AbC/AcB structure of antiparallel (AP) bilayer PtS₂, stacking order: bottom → top, anions: uppercase, doping: symmetric dual gate, carrier temperature: 300 K, geometry: fixed, step: top vacuum − bottom vacuum, each extrapolated to midway between the outermost atoms by DFT-LDA (remark: the same calculation in r2SCAN+rVV10 missed its lab check) → electrostatic potential step at p = 3×10¹³ cm⁻² 130.7 mV, electrostatic potential step at p = 1×10¹³ cm⁻² 136.7 mV, electrostatic potential step at p = 0.3×10¹³ cm⁻² 138.7 mV, potential step at charge neutrality 139.9 mV, electrostatic potential step at n_e = 0.3×10¹³ cm⁻² 136.7 mV, electrostatic potential step at n_e = 1×10¹³ cm⁻² 129.6 mV
the reaction NiI2* → NiI* + I* on Ni-terminated δ-Ni2Si(100) (axes b < a < c) by r2SCAN+rVV10//rev-vdW-DF2 (remark: the same calculation in rev-vdW-DF2 missed its lab check; no saddle, as the path falls straight to the products; the top lies below the separated reactants or products) → ΔE_max of the proposed path vs. adsorbed reactant -0.15 eV
gas-phase negative ion formation via e⁻ + TiCl₃I → TiCl₃⁻ + I by r2SCAN-D4//ωB97X-D3(BJ) (remark: not checked against measurements) → 0 K thermochemical limit for the reaction 0.85 eV
5-atom Ru cluster on the bare MgO(100) surface, most stable flat-lying geometry by r2SCAN+rVV10 (remark: the flat form isn't level) → shortest Ru-Ru distance in the cluster 2.20 angstrom, shortest distance to a surface O atom 2.09 angstrom, cluster net charge from Bader analysis -0.63 e, m_s of the cluster (Hirshfeld, net) 5.7 μB, cluster–support adhesion energy, E_adh (gas-phase cluster fixed in the adsorbed geometry as reference, positive for binding) 3.92 eV
clean W(110) compared with amorphous SiO₂ with an OH density of 4.1 nm⁻², initial uptake of (tert-butylimido)tris(dimethylamido)tantalum after the inhibitor aniline (100 Pa; a full layer wherever it stays), P_prec = 10 Pa by transition-state theory on optB88-vdW//r2SCAN+rVV10 (no better than guessing on published processes) (remark: r2SCAN+rVV10 missed its lab check on sticking probabilities; first steps on ideal surfaces, not a film's selectivity; one patch of a glass that a learned potential made; the slab has a lower form; this approach missed its lab check on selectivity; uptake on W(110) is rough) → log10 of the relative uptake rate on W(110) versus SiO₂ at 150 °C -2.0, log10 of the relative uptake rate on W(110) versus SiO₂ at 250 °C -3.7, log10 of the relative uptake rate on W(110) versus SiO₂ at 350 °C -4.8
formation of SiCl₂I* and an adsorbed chlorine atom from SiCl₃I* on silicon-terminated C49-type TiSi₂(021) (Miller indices for a < c < b) by RPBE//rev-vdW-DF2 (remark: not checked against measurements; the surface itself rearranges; a bond is so stretched that an adsorbate may be little more than its pieces) → reaction energy with each species adsorbed separately -0.38 eV
Mo₂N (I4₁/amd), Al_N by r2SCAN meta-GGA (remark: not checked against measurements; the host's order may not be its lowest; the perfect host can distort, which makes this less sure) → dissolution energy of Al with bulk Al and N₂ as reference states 5.53 eV
gas-phase dissociation InMe3(PH3) → InMe2(PH3) + CH3 by CCSD(T)//ωB97X-D3(BJ) (remark: not checked against measurements) → bond dissociation energy at 0 K 2.79 eV